| compound | system | theory | remark | Ga 2p ΔBE spread (1σ over the 5 selected sites that are Ga) [eV] |
|---|---|---|---|---|
| a-InGaZnO (In:Ga:Zn = 2:3:1) | metal atom (of those within 4 Å) whose 1s level changes most at interstitial H (charge +1) | HSE06 ΔSCF on r²SCAN geometries | not checked against measurements; a learned potential made the glass | 0.28 |
| amorphous InGaZnO4 of low density (4.75 g/cm³) | metal with a share of the trapped electrons at an O vacancy holding one H (charge -1; with two electrons trapped on metals) | LAK ΔSCF on r²SCAN geometries | not checked against measurements; a learned potential made the glass; some sites may ionize in a larger cell; some sites aren't minima in HSE06; most sites are probably less stable than at charge +1 | 0.41 |